{"formula": "gas-phase formation of BCl₂NHNH₂ and HCl from BCl₃ and N₂H₄ by protonolysis", "xc": "ωB97X-D3(BJ)", "new B–N bond length in the first product [angstrom]": 1.39, "B-N Mayer BO (bond formed, product 1)": 1.53, "B Hirshfeld charge (first product) [e]": 0.16, "length of the newly formed H–Cl bond in the second product [angstrom]": 1.28, "MBO(H–Cl) for the new bond in the second product": 0.99}
{"formula": "the reaction CCCHCHCHO* → CCCHCCHO* + H* on Cu(111)", "xc": "rev-vdW-DF2", "remark": "this method missed its lab check", "ETS − EIS, with the adsorbed reactant as initial state [eV]": 1.09}
{"formula": "otherwise H-covered 4H-SiC(000-1) with bilayer steps", "case": "reaction H2O(g) → OH* + H* (dissociative adsorption; OH goes to the Si atom and H to the C atom) at an atom of a step's edge and the lower terrace's nearest (bare Si and bare C), 2.62 nm² cell", "xc": "rev-vdW-DF2//r2SCAN+rVV10", "remark": "not checked against measurements", "reaction energy from separated reactants to product [eV]": -4.34}
{"formula": "low-density amorphous InGaZnO₄ (5.53 g/cm³)", "case": "Ga atom (bonded to 5 O; 3.77 Å from the defect) at interstitial H (charge -1; as a hydroxyl; nearest metals Zn at 2.5 Å, Zn at 2.5 Å, In at 2.6 Å, Ga at 2.7 Å and Ga at 2.9 Å)", "xc": "LAK on r2SCAN geometries", "remark": "such values missed their lab check; a learned potential made the glass; metals trap two of the electrons, and in HSE06 such forms are almost never as stable as charge +1", "NQCC C_Q for Ga-71 [MHz]": 20.7}
{"formula": "cleavage of COOH* into CO* and OH* on PtSi(011) terminated by Si (axis convention b < a < c)", "xc": "harmonic transition-state theory on r2SCAN+rVV10//rev-vdW-DF2", "remark": "the same calculation in rev-vdW-DF2 missed its lab check on barriers", "log10 k_fwd (s⁻¹) at 200 °C": 5.7, "log10 k_fwd (s⁻¹) at 300 °C": 6.9, "log10 k_fwd (s⁻¹) at 400 °C": 7.7, "common logarithm of the rate constant of the back reaction in s⁻¹ per site, at 300 °C and unit coverages": -2.7}
{"formula": "reaction Rh(acac)(CO)* → Rh(CO)* + acac* on Al/Rh-terminated RhAl(110)", "case": "acac: acetylacetonate", "xc": "harmonic transition-state theory on rev-vdW-DF2", "remark": "this method missed its lab check on barriers", "log10 k_fwd (s⁻¹) at 200 °C": 5.6, "log10 k_fwd (s⁻¹) at 300 °C": 7.0, "log10 k_fwd (s⁻¹) at 400 °C": 8.0, "common logarithm of the rate constant of the back reaction in s⁻¹ per site, at 300 °C and unit coverages": 9.9}
{"formula": "gas-phase reaction e + B(CF₃)Cl₂ → B(CF₃)Cl + Cl⁺ + 2e", "xc": "CCSD(T)//ωB97X-D3(BJ)", "remark": "not checked against measurements", "thermodynamic threshold energy at 0 K [eV]": 18.11}
{"formula": "diamond (C)", "case": "Cu_C defect, charge 0, spin 3/2, about Td symmetry, nucleus: C with 4 C at 1.50 to 1.55 Å, 2.56 Å from the atom with the most spin, mean of 12 alike", "xc": "r2SCAN on HSE06 geometries", "remark": "in a test radical the isotropic part was over 25% off the all-electron value", "¹³C Fermi contact term a [MHz]": -3.26, "b(¹³C) (where A∥ = a + 2b) [MHz]": 0.92}
{"formula": "β-Si3N4(0001) with 6.0 NH2 and 6.0 NH per nm²", "case": "O atom (in O2; bonded to O, and to Si of the surface; accepting an H bond from N) of reacted O3 (split into O2 (on Si) and H2NO (with NH2 from the slab, with no bond to the surface)), coverage 0.67 per nm²", "xc": "HSE06 ΔSCF on r2SCAN+rVV10 geometries", "remark": "its lab check passed, but had no case like this; other products may be lower; less sure, as electrons probably drifted into a level that the hole pulls down", "EB(O 1s) (adsorbate-free surface E_vac = 0, calibrated to one experimental line) [eV]": 536.62}
{"formula": "copper adatom on a free-standing trigonal-prismatic (2H) MoTe₂ monolayer", "xc": "dielectric-dependent range-separated hybrid r2SCAN", "remark": "the same atoms are lower as another defect; such values missed their lab check", "(0/+) CTL above the VBM [eV]": 1.08, "(0/+) CTL below the CBM [eV]": 0.82, "ε(+1/0) vs. vacuum [eV]": -4.32}
{"formula": "thorium at the Σ5 (210)[001] symmetric tilt grain boundary in fcc iridium", "case": "1 solute atom per 0.83 nm²", "xc": "DFT (PBEsol)", "remark": "only its sign in r2SCAN was checked against measurements; the fracture surfaces are metastable", "effect of solute on work of separation, per solute atom, Rice-Wang (positive = cohesion-enhancing, negative = embrittling), ground-state solute site on either fracture surface [eV]": -2.38}
{"formula": "Sc/Ta co-doped tetragonal HfO₂ (P42/nmc) with 6.25% Sc and 6.25% Ta on the cation sites", "case": "fully relaxed, single Hf₂₈Sc₂Ta₂O₆₄ SQS", "xc": "r2SCAN+rVV10", "remark": "this method missed its lab check; the cell is held, and may deform if free; functionals disagree widely", "mean static dielectric constant at fixed strain": 74.6, "minimum principal value of the static relative permittivity tensor at fixed strain": 17.8, "second-largest principal static permittivity at constant strain": 87.0, "highest principal static relative permittivity at constant strain": 119.0}
{"formula": "zinc-blende SiGe", "sg": "F-43m", "case": "vacancy of Si, an ordered alloy, charge -2, spin 1, about C3v symmetry, nucleus: Si with 4 Ge at 2.40 to 2.44 Å, 4.45 Å from the atom with the most spin, mean of 3 alike", "xc": "DD-PBE0 on HSE06 geometries", "remark": "the ground state is unsure", "net spin within the atom's Voronoi cell [electrons]": 0.015}
{"formula": "OH/O-terminated TiN(111), O filling the next N layer, one in three O bearing H", "case": "adsorbed without dissociation, 1.08/nm²", "xc": "RPBE", "remark": "an idealized termination; at best metastable, as a reacted form is lower in r2SCAN+rVV10; a bond of the surface opens", "minimum O-Ti distance between adsorbate O and surface Ti [angstrom]": 1.84}
{"formula": "gaseous Ga(NEt2)2⁺", "case": "singlet, cation of: bis(diethylamido)gallium", "xc": "ωB97X-D3(BJ)", "distance between the central Ga atom and a coordinating N atom [angstrom]": 1.754, "N–Ga–N valence angle [degrees]": 176}
{"formula": "δ′-NTi₂", "case": "at the r2SCAN equilibrium geometry", "xc": "LAK", "average Fermi velocity [×10⁵ m/s]": 3.56}
{"formula": "amorphous In-Ga-Zn-O (In:Ga:Zn = 2:1:2)", "case": "Ga atom (neighbours O at 1.86, 1.89 and 1.90 Å; H at 1.60 Å; nearest metal Ga at 2.99 Å; 1.6 Å from the defect) at interstitial H (charge -1; as H on metal; nearest metals Ga at 1.6 Å, Ga at 2.1 Å, Zn at 2.9 Å, Ga at 3.2 Å and Ga at 3.2 Å)", "xc": "HSE06 ΔSCF on r2SCAN geometries", "remark": "not checked against measurements; a learned potential made the glass; usually not the lowest form at this charge; without the cell's charged background, about 0.2 eV higher per unit of positive charge", "Ga 2p core-level shift (CLS) from the mean Ga binding energy in the pristine film [eV]": -0.05}
{"formula": "the reaction TaNI4* → TaNI3* + I* on N-terminated ε-TaN(10-11)", "xc": "harmonic transition-state theory on optB88-vdW//rev-vdW-DF2", "remark": "the same calculation in rev-vdW-DF2 missed its lab check on barriers", "log10 k_fwd (s⁻¹) at 200 °C": 12.2, "log10 k_fwd (s⁻¹) at 300 °C": 12.2, "log10 k_fwd (s⁻¹) at 400 °C": 12.2, "common logarithm of the rate constant of the back reaction in s⁻¹ per site, at 300 °C and unit coverages": 1.8}
{"formula": "reaction Al(CH3CH(CH2)CH3)2* → Al(CH3CH(CH2)CH3)* + CH3CH(CH2)CH3* on Al-terminated Al3Ti(110)", "xc": "harmonic transition-state theory on rev-vdW-DF2", "remark": "this method missed its lab check on barriers; no saddle was found on the path", "log10 k_fwd (s⁻¹) at 200 °C": 12.7, "log10 k_fwd (s⁻¹) at 300 °C": 12.7, "log10 k_fwd (s⁻¹) at 400 °C": 12.8, "common logarithm of the rate constant of the back reaction in s⁻¹ per site, at 300 °C and unit coverages": 12.4}
{"formula": "PH* → H* + P* on Mo(110)", "xc": "harmonic transition-state theory on RPBE//rev-vdW-DF2", "log10 k_fwd (s⁻¹) at 200 °C": 11.6, "log10 k_fwd (s⁻¹) at 300 °C": 11.9, "log10 k_fwd (s⁻¹) at 400 °C": 12.0, "common logarithm of the rate constant of the back reaction in s⁻¹ per site, at 300 °C and unit coverages": 5.5}
{"formula": "trivalent silicon defect bonded to three Si atoms near the interface of HfO₂/SiO₂ on Si(001)", "case": "0.4 Å into the Si from interface 1, the upper (001) face of Si against SiO2, total charge +1, reaction: Si-H + H in a bond of the channel → bare Si + H2", "xc": "HSE06 + transition-state theory with a kT/h prefactor", "remark": "one path at one site in one model; this method missed its lab check", "base-10 logarithm of the zero-point-corrected forward rate in s⁻¹ at 125 °C": 2.8, "base-10 logarithm of the zero-point-corrected forward rate in s⁻¹ at 400 °C": 7.2, "log10 k_−1 (k_−1 in s⁻¹, reverse step, ZPE-corrected) at 125 °C": 7.1, "log10 k_−1 (k_−1 in s⁻¹, reverse step, ZPE-corrected) at 400 °C": 9.7}
{"formula": "MoH₂F₃⁻(g) → MoH₂F₂⁻(g) + F(g)", "xc": "ωB97M-V//ωB97X-D3(BJ)", "remark": "not checked against measurements; a ground state's spin is unsure", "fragmentation energy at 0 K [eV]": 5.13}
{"formula": "isolated slab with 6 metal-atom layers built from bulk ferroelectric Pca21 Hf₀.₅Zr₀.₅O₂ in the (010) orientation", "case": "[001] polar axis, Hf and Zr on alternating atomic planes, NH₃ adsorbed on both surfaces at 2 per 27 Å² each", "xc": "r2SCAN+rVV10", "remark": "not checked against measurements", "specific surface energy (mean of both faces, relative to the crystal and free NH3 at 0 K) [J/m²]": 0.49, "E_rel w.r.t. monoclinic P21/c bulk and NH₃(g) at 0 K [meV per cation]": 173.9, "E_rel of the parent crystal (reference: bulk monoclinic P21/c) [meV per cation]": 38.7, "mean NH₃ uptake energy per molecule, relative to the adsorbate-free film (negative if downhill) [eV]": -1.419}
{"formula": "Si", "case": "Nᵢ-C_Si pair, ground-state structure at each charge state q", "xc": "HSE06 hybrid DFT", "thermodynamic transition level ε(0/-1) relative to the valence band maximum at a hydrostatic volumetric strain of -1.5% [eV]": 1.026, "thermodynamic transition level ε(0/-1) relative to the valence band maximum at a hydrostatic volumetric strain of +1.5% [eV]": 0.931, "Fermi level above EV at which the stable charge state changes between 0 and -1, for the lowest-energy defect orientation at -1% strain under uniaxial stress along [110] [eV]": 1.014, "Fermi level above EV at which the stable charge state changes between 0 and -1, for the lowest-energy defect orientation at +1% strain under uniaxial stress along [110] [eV]": 0.914}
{"formula": "corundum-type Ga₂O₃", "case": "Asᵢ defect", "xc": "HSE06 hybrid DFT", "nearest-neighbor As-O distance (charge state +3) [angstrom]": 1.76, "nearest-neighbor As-O distance (charge state +1) [angstrom]": 1.89}
{"formula": "wurtzite GaN", "sg": "P63mc", "case": "interstitial Cu, charge +1, atom: Ga with 4 N at 1.90 to 2.05 Å and 1 Cu at 2.37 Å, 2.4 Å from the defect", "xc": "r2SCAN meta-GGA", "ground-state partial charge on gallium from Bader analysis [e]": 1.57, "change in Ga Bader charge relative to the perfect crystal [e]": -0.04}
{"formula": "monoclinic HfO2", "sg": "P21/c", "case": "La on Hf's site, charge +2, spin 3/2, about C1 symmetry, nucleus: O with 3 Hf at 2.13 to 2.17 Å, 1 La at 2.37 Å and 1 O at 2.37 Å, 2.37 Å from the atom with the most spin", "xc": "PBEsol on HSE06 geometries", "remark": "a lower, rearranged state exists", "¹⁷O isotropic hyperfine coupling constant [MHz]": -1.12, "¹⁷O dipolar hyperfine coupling T (A∥ = a_iso + 2T) [MHz]": -3.50, "¹⁷O nuclear quadrupole coupling e²Qq/h [MHz]": 0.62, "net spin within the atom's Voronoi cell [electrons]": 0.067}
{"formula": "cubic O₃SrTi", "sg": "#221", "case": "B_Ti defect", "xc": "r2SCAN with HSE06 band edges", "remark": "the host's gap is unsure; the carriers probably lie mostly on the host's atoms; this method missed its lab check", "(-/3+) CTL above the VBM [eV]": 0.95, "(-/3+) CTL below the CBM [eV]": 2.38}
{"formula": "the gas-phase reaction Ga(NiPr2)3 → GaH(NiPr2)2 + iPrN=CMe2", "xc": "PBE0-D3(BJ)", "remark": "not checked against measurements", "enthalpy change of the reaction at 298 K [kJ/mol]": 86.1, "reaction entropy at a temperature of 298 K and a pressure of 1 bar [J/(mol K)]": 227}
{"formula": "Al₃Sc", "sg": "#221", "case": "Mg_Al defect", "xc": "PBEsol + defect scattering theory", "remark": "not checked against measurements", "Δρ0/c in the dilute limit [μΩ cm per at.%]": 1.80}
{"formula": "amorphous In-Ga-Zn-O (In:Ga:Zn = 2:3:1)", "case": "O atom (bonded to 1 In and 2 Ga at 1.82 to 2.18 Å), defect-free, melt-quenched sample 2", "xc": "HSE06 on r2SCAN geometries", "remark": "such values missed their lab check; a learned potential made the glass", "¹⁷O C_Q [MHz]": 5.33}
{"formula": "Al₂Cu", "sg": "#140", "case": "Br at a vacancy trap on the Cu sublattice, 6 Al and 2 Cu around Br, a single Al shifted from its regular site to one normally occupied by Cu, counting the energy to form the vacancy, Br uptake from HBr giving off H₂, removed Cu placed in a pure Cu reservoir", "xc": "r2SCAN meta-GGA", "remark": "not checked against measurements", "dissolution energy neglecting zero-point vibrations [eV]": 3.07, "E_sol (with ZPE) [eV]": 3.07}